Task: estimate the PBEsol + Landauer transport result for magnesium at a Σ7 (321)[-111] symmetrical tilt grain boundary in face-centered cubic copper (taking the place of copper atoms, 1.05 solute atoms per square nanometre) (remark: the same calculation in r2SCAN missed its lab check on pure metals' clean boundaries; may not be converged).
Answer: impurity-induced excess boundary resistance (resistance × area) -0.015 fΩ m², specific resistance (resistance × area) 0.140 fΩ m², mean electron reflectivity 13.8 % and Landauer G/A 0.9875 ×10¹⁵ S/m²

Task: estimate the r2SCAN meta-GGA result for Cl on Se's site next to O on Se's site in 2H-WSe2 (P63/mmc) (2H polytype, at the measured lattice, charge 0, Cs symmetry, local vibrational mode: the 2nd highest of 4).
Answer: ω$_{harm}$ 505 cm-1, ω$_{harm}$ (72-site cell, 1 k-point) 503 cm-1 and ω$_{harm}$ (¹⁶O→¹⁸O at defect O) 478 cm-1

Task: estimate the LAK on r²SCAN geometries result for an O atom (neighbours Ga at 1.97 Å (which has 5 O), Ga at 1.99 Å (4 O), In at 2.20 Å (5 O), In at 2.48 Å (5 O), In at 2.55 Å (6 O); 2.31 Å from the defect) at an O vacancy with one H 2.7 Å away (charge 0; as H on metal; the missing O was bonded to 2 In and 2 Ga; the metals nearest to the vacant site are In at 1.9 Å, Ga at 2.1 Å, In at 2.2 Å, Ga at 2.5 Å and Ga at 3.6 Å) in a-InGaO (In:Ga = 2:1) (remark: not checked against measurements; a learned potential made the glass; this form is never the stable one in HSE06).
Answer: isotropic component of the ¹⁷O hyperfine tensor -58.0 MHz, smallest-magnitude principal value of the ¹⁷O hyperfine tensor -42.1 MHz, intermediate-magnitude principal value of the ¹⁷O hyperfine tensor -42.3 MHz and ¹⁷O HFC tensor principal value of greatest magnitude -89.7 MHz

Task: estimate the LAK with a full core hole on r²SCAN geometries result for an O atom (neighbours In at 2.08 Å (which has 5 O), In at 2.10 Å (4 O), In at 2.17 Å (6 O); 2.85 Å from the defect) at an O vacancy (charge 0; the missing O was bonded to 1 In, 1 Ga and 2 Zn; nearest metals Ga at 1.7 Å, Zn at 1.7 Å, In at 2.6 Å, Zn at 2.8 Å and Ga at 3.7 Å) in a-InGaZnO$_{4}$ (cooling rate 3 K/ps) (broadening = 1 eV, energy calibrated to expt. ZnO peak) (remark: not checked against measurements; a learned potential made the glass).
Answer: O K-edge absorption cross section at the 1st of 3 peaks 1.06 Mb, absolute height of the 2nd of 3 peaks in the oxygen K-edge absorption spectrum 0.65 Mb and photoabsorption cross-section σ at the 3rd of 3 O K-edge peaks 0.47 Mb

Q: What does HSE06 hybrid DFT give for Zn on Hf's site near the interface of amorphous HfO2 on amorphous InGa3Zn2O8 (5.6 Å into the amorphous HfO2 from interface 2, at a site bonded to 7 O) (remark: one site in one model)?
A: The net magnetic moment (spin only) in charge state -2 is 0.00 μB, the shortest bond distance from the Zn atom, to a neighbouring O, charge state -2 is 1.939 angstrom and the q$_{IAO}$(Zn), charge state -2 is 1.53 e.

Task: estimate the PBEsol on HSE06 geometries result for La-site Y next to La-site Al in hexagonal La$_{2}$O$_{3}$ (charge -1, spin 1/2, about Cs symmetry, nucleus: La with 7 O at 2.34 to 2.74 Å, 6.64 Å from the atom with the most spin, mean of 2 alike).
Answer: atomic spin population (Voronoi partitioning) 0.006 electrons

Task: estimate the HSE06 on r²SCAN geometries result for a Zn atom (bonded to 4 O; 3.30 Å from the defect) at an O vacancy (charge +2; the missing O was bonded to 1 In and 3 Zn; nearest metals Zn at 2.2 Å, Zn at 2.4 Å, Zn at 2.4 Å, In at 2.6 Å and Zn at 3.1 Å) in a-InZnO (In:Zn = 1:3) (remark: such values missed their lab check; a learned potential made the glass).
Answer: QCC C_Q for Zn-67 -16.1 MHz

Q: What does r²SCAN+rVV10 give for the reaction O-Zr(NMe2)3* + O3 → O-Zr(NMe2)2(NMeCH2-OOOH)* (oxidant's insertion; following O-H* + Zr(NMe2)4 → O-Zr(NMe2)3* + HNMe2; the grafted Zr is bonded to one O and one OH of the surface) on α-cristobalite SiO$_{2}$(101) with 4.9 single Si-OH groups per nm² (1.63 nm² slab cell) (remark: other bonds change too; the starting surface has a lower form)?
A: The zero-point energy correction to the transition-state energy relative to the separated reactants is -0.10 eV and the zero-point energy correction to the reaction energy from the separated reactants to the product is 0.14 eV.

Task: estimate the rev-vdW-DF2 result for the band of the bend of CH bonded to two C and Ru (the 5th highest in wavenumber of 6 such; 7 modes per cell) at the reacting site after the step RuCp2 → C10H9Ru* + H* (RuCp2 dissociates at a C-H bond of a ring) on bare Ru(0001) (1.0 nm² cell) (remark: not checked against measurements; the product may have lower forms).
Answer: surface-normal component of the infrared intensity per cell 5.1 km/mol

Q: What does LDA on r²SCAN+rVV10 geometries give for a shorted capacitor of tetragonal (P4mm) PbZr0.5Ti0.5O3 (001) between Ir(001) electrodes (16 cation planes thick, ending in (Zr,Ti)O2 below and PbO above, ordered alloy, fcc Ir strained to fit the film, abrupt single-domain model) (remark: not checked against measurements; a band edge is near the Fermi level in r2SCAN+rVV10, so carriers may spill into the film)?
A: The difference in average electron barrier height of the two interfaces (polarization up minus down) is 0.39 eV.

Q: What does harmonic transition-state theory on RPBE//rev-vdW-DF2 give for adsorbed HCOOH splitting into adsorbed HCO and OH on Mo(110) predosed with 2.3 (EtCp) per nm² (simulation cell of 1.75 nm² in the surface plane)?
A: The log10 of the rate constant of the forward reaction in s⁻¹ at 200 °C is 3.1, the log10 of the rate constant of the forward reaction in s⁻¹ at 300 °C is 4.9, the log10 of the rate constant of the forward reaction in s⁻¹ at 400 °C is 6.1 and the log10 of the backward rate constant in site⁻¹ s⁻¹ at 300 °C and unit coverages is -2.3.

Q: What does r²SCAN+rVV10 give for the etch step *TiCl + HCl(g) → *TiCl-Cl + H (on 1 O) (HCl splitting its H-Cl bond; once the site has reacted with 1 HCl) on bare anatase TiO2(001) (1.28 nm² cell) (remark: the saddle covers only a later part of the step; the surface is metastable, as it has a lower form)?
A: The Bader charge on the reacting Ti atom in the transition state is 2.30 e, the Bader charge on the reacting O atom in the transition state is -1.14 e, the Bader charge on the reacting Cl atom in the transition state is -0.45 e and the Bader charge on the reacting H atom in the transition state is 0.43 e.

Task: estimate the LC-ωPBE-D3(BJ)/SMD//B3LYP-D4 result for Si-H oxidation of SiH$_{3}$-H by ClO⁻(aq) (1 M etchant, +3 explicit H2O, multi-step oxidation) (remark: this method missed its lab check; the change with temperature is unreliable; only the oxidant's O transfer was searched, and its Cl transfer may be much faster).
Answer: log₁₀(k$_{TST}$/s⁻¹) per bond (80 °C, [etchant] = 1 M) -5.9

Q: What does DFT (PBEsol) give for a supported Pt_6 cluster on bare RuO$_{2}$(110) (most stable cluster geometry obtained, surface reaction not included) (remark: the same calculation in r2SCAN+rVV10 missed its lab check; the slab's magnetism may be an artefact)?
A: The average adatom–adatom binding energy per atom of the cluster, isolated-adatom reference (positive = attractive) is 1.50 eV, the E$_{detach}$ (one atom to an isolated adatom) is 1.61 eV, the ΔE per atom relative to bulk metal is 1.24 eV, the reaction energy for dissociation into adsorbed fragments of 4 and 2 atoms is 2.24 eV and the reaction energy for dissociation into adsorbed fragments of 3 and 3 atoms is 2.96 eV.

Q: What does optB88-vdW//rev-vdW-DF2 give for an adlayer of OH on the Al-terminated (110) surface of D0₂₃-type ZrAl$_{3}$ (simulation cell of 1.47 nm² in the surface plane) (remark: not checked against measurements; the surface itself rearranges)?
A: The adsorbate formation energy averaged over the layer, 10.2 nm⁻², with chemical potentials set by H$_{2}$O(g) and H$_{2}$(g) is -1.61 eV, the adsorbate formation energy averaged over the layer, 12.2 nm⁻², with chemical potentials set by H$_{2}$O(g) and H$_{2}$(g) is -1.60 eV, the adsorbate formation energy averaged over the layer, 14.3 nm⁻², with chemical potentials set by H$_{2}$O(g) and H$_{2}$(g) is -1.59 eV and the adsorbate formation energy averaged over the layer, 16.3 nm⁻², with chemical potentials set by H$_{2}$O(g) and H$_{2}$(g) is -1.57 eV.

Task: estimate the harmonic transition-state theory on rev-vdW-DF2 result for the CH$_{2}$OH* → CHOH* + H* step on the (001) face of Al/Cu-terminated η2-CuAl, indexed with b < c < a (remark: this method missed its lab check on barriers).
Answer: log10 of the rate constant of the forward reaction in s⁻¹ at 200 °C -3.2, log10 of the rate constant of the forward reaction in s⁻¹ at 300 °C -0.2, log10 of the rate constant of the forward reaction in s⁻¹ at 400 °C 1.9 and log10 of the backward rate constant in site⁻¹ s⁻¹ at 300 °C and unit coverages 5.9

Q: What does HSE06 ΔSCF on r²SCAN+rVV10 geometries give for an F atom (bonded to B) of intact adsorbed BF3 on bare m-HfO$_{2}$(-111) surface (adsorbed at an areal density of 0.76/nm²) (remark: its lab check passed, but had no case like this)?
A: The F 1s BE (vs. E$_{vac}$ of the adsorbate-free surface, one-point calibration to experiment) is 691.25 eV.

Task: estimate the r²SCAN+rVV10 result for the ligand transfer F* + BCl3 → Cl* + BFCl2, which hands Cl to the added Al atom (originally bonded to 5 F; already with 2 Cl in place of as many F) on (01-12) face of α-AlF$_{3}$ after addition of one AlF$_{3}$ formula unit (lateral cell area of 1.92 nm²) (remark: other bonds change too).
Answer: zero-point correction to the activation barrier from the adsorbed state -0.02 eV and zero-point energy correction to the transition-state energy, relative to the separated reactants 0.01 eV

Task: estimate the r2SCAN meta-GGA result for Sc on Zr's site next to a vacancy of O in monoclinic ZrO2 (P21/c) (in its lowest form at each charge) (remark: not checked against measurements).
Answer: min eig(P$_{ij}$), elastic dipole tensor, q = +1, E$_{F}$ − E$_{VBM}$ = 0 (positive for expansion) -5.7 eV, second-largest principal value of the elastic dipole tensor P$_{ij}$ at q = +1 with the Fermi level at the valence band edge (positive sign for expansion) -1.0 eV and P$_{1}$ in the +1 charge state for E$_{F}$ = E$_{v}$ (elastic dipole principal values ordered P$_{1}$ ≥ P$_{2}$ ≥ P$_{3}$, positive for dilatation of the crystal) 1.2 eV

Task: estimate the r2SCAN meta-GGA result for a vacancy on the Ga sublattice next to O-site N in β-Ga$_{2}$O$_{3}$ (Ga site: 4-fold O coordination, mean distance 1.84 Å, O site: 3-fold Ga coordination, mean distance 1.87 Å, net moment 1 μB (q = -1) and 0 μB (q = -2), metastable geometry for q = -1) (remark: one charge is never the lowest (negative U); from an extrapolated curve; such values missed their lab check).
Answer: reorganization energy in charge state -1, from the optimized geometry of charge state -2 1.13 eV and Huang-Rhys parameter for charge state -1, from the relaxed geometry of charge state -2 33

Task: estimate the rev-vdW-DF2 result for the reaction Ir(EtCp)(cod)* → Ir(cyclo[C(CHCH3)CHCHCHCH])(cod)* + H* on Ir(211) precovered with 7.7 CO per nm² (1.82 nm² cell, cod: 1,5-cyclooctadiene).
Answer: d(C–H) at the transition state for the bond being cleaved 1.68 angstrom, imaginary frequency of the transition state (magnitude, rigid slab) 392 cm-1, net Bader charge of the adsorbate at the transition state 0.56 e and ZPE correction to the forward barrier -0.17 eV

Task: estimate the RPBE//r²SCAN+rVV10 result for the reaction AsH3(g) → AsH2* + H* (dissociative adsorption; AsH2 goes to the In atom and H to the P atom) at two top atoms that face each other across a trough (bare In and bare P) on clean InP(110) (1.47 nm² cell) (remark: not checked against measurements).
Answer: ΔE$_{ads}$ of the pre-reaction complex (negative when bound) -0.09 eV and final-state energy referenced to the separated reactants -0.20 eV

Task: estimate the RPBE on rescaled r²SCAN geometries result for S interstitial migration in TiSi (Pnma) (remark: not checked against measurements).
Answer: classical migration barrier in the [010] direction (no zero-point correction) 1.42 eV and migration energy E$_{m}$ along [010] including r2SCAN ZPE 1.41 eV

Q: What does r2SCAN meta-GGA give for vacancy-mediated Ti diffusion in AlRu (Pm-3m) (begun from Ti on an Ru site and an Ru vacancy, lowest pair configuration with Ti relocated to an Al site)?
A: The Q$_{Bader}$(Ti), lowest-energy state is 1.41 e, the magnetic moment of the titanium atom in the minimum-energy configuration is 0 μB, the ground-state relaxation volume is 4.2 Å³, the closest Ti-Ru contact in the lowest-energy structure is 2.48 angstrom and the closest Ti-Al contact in the lowest-energy structure is 2.83 angstrom.